| Compound | Space group | System | lab value | Theory | EA [eV] |
|---|---|---|---|---|---|
| wurtzite cadmium sulfide(11-20) surface | No. 186 | 4.1 Å film | CdS (P63mc): electron affinity 4.5 eV (approximate value) | PBEsol+D3 | 3.50 |
| KAlF4 (potassium tetrafluoroaluminate) | - | (100) slab, about 7 Å thick (on the ordered crystal's own axes), with H for the outermost F | - | HSEsol | 1.17 |